Simulation summary

Zr2Ta3Rh in P63/mmc
functional: r2SCAN
ε_2^inter(3 eV): 15
ε_2^inter(5 eV): 10

Al7Mg2Ba3 in R-3m
functional: r2SCAN
ε_2^inter(0.5 eV): 58
ε_2^inter(0.75 eV): 51
ε_2^inter(1 eV): 39
ε_2^inter(1.25 eV): 37
ε_2^inter(1.5 eV): 30
ε_2^inter(2 eV): 24

PdLa2P2 in P6_3/mmc
functional: r2SCAN
ε_2^inter(0.5 eV): 0.56
ε_2^inter(0.75 eV): 0.15
ε_2^inter(1 eV): 3.3
ε_2^inter(1.25 eV): 14
ε_2^inter(1.5 eV): 13
ε_2^inter(2 eV): 12

Ga4Pd3La in P4/mmm
functional: r2SCAN
ε_2^inter(0.5 eV): 76
ε_2^inter(0.75 eV): 38
ε_2^inter(1 eV): 31
ε_2^inter(1.25 eV): 30
ε_2^inter(1.5 eV): 23
ε_2^inter(2 eV): 12

Nb4Ta2Si5 in Ibam
functional: r2SCAN
ε_2^inter(0.5 eV): 84
ε_2^inter(0.75 eV): 49
ε_2^inter(1 eV): 38
ε_2^inter(1.25 eV): 33
ε_2^inter(1.5 eV): 27
ε_2^inter(2 eV): 19

TiMn2Sb in Fm-3m
functional: r2SCAN
ε_2^inter(0.5 eV): 28
ε_2^inter(0.75 eV): 26
ε_2^inter(1 eV): 31
ε_2^inter(1.25 eV): 27
ε_2^inter(1.5 eV): 24
ε_2^inter(2 eV): 27

TiZr6As2 in P-62m
functional: r2SCAN
ε_2^inter(0.5 eV): 68
ε_2^inter(0.75 eV): 65
ε_2^inter(1 eV): 53
ε_2^inter(1.25 eV): 36
ε_2^inter(1.5 eV): 34
ε_2^inter(2 eV): 26

Al4Au8Ca in I4/mmm
functional: r2SCAN
ε_2^inter(3 eV): 7.7
ε_2^inter(5 eV): 5.6

Sr2RhSn2 in C2/m
functional: r2SCAN
ε_2^inter(0.5 eV): 43
ε_2^inter(0.75 eV): 29
ε_2^inter(1 eV): 18
ε_2^inter(1.25 eV): 18
ε_2^inter(1.5 eV): 14
ε_2^inter(2 eV): 14

Au4Pd2Ca3 in C2/m
functional: r2SCAN
ε_2^inter(3 eV): 6.7
ε_2^inter(5 eV): 4.6

BiAgPd4 in C2/m
functional: r2SCAN
ε_2^inter(0.5 eV): 75
ε_2^inter(0.75 eV): 55
ε_2^inter(1 eV): 40
ε_2^inter(1.25 eV): 35
ε_2^inter(1.5 eV): 26
ε_2^inter(2 eV): 17

IrYB4 in Pbam
functional: r2SCAN
ε_2^inter(3 eV): 14
ε_2^inter(5 eV): 11

Ba2NiCuIn6 in R-3m
functional: r2SCAN
ε_2^inter(0.5 eV): 58
ε_2^inter(0.75 eV): 46
ε_2^inter(1 eV): 42
ε_2^inter(1.25 eV): 46
ε_2^inter(1.5 eV): 47
ε_2^inter(2 eV): 22

In4Zn3AgLa2 in P-4m2
functional: r2SCAN
ε_2^inter(3 eV): 14
ε_2^inter(5 eV): 6.2

In17Ba2 in R-3m
functional: r2SCAN
ε_2^inter(3 eV): 7.1
ε_2^inter(5 eV): 1.5

Ir3Ni in I4/mmm
functional: r2SCAN
ε_2^inter(0.5 eV): 117
ε_2^inter(0.75 eV): 92
ε_2^inter(1 eV): 75
ε_2^inter(1.25 eV): 74
ε_2^inter(1.5 eV): 60
ε_2^inter(2 eV): 41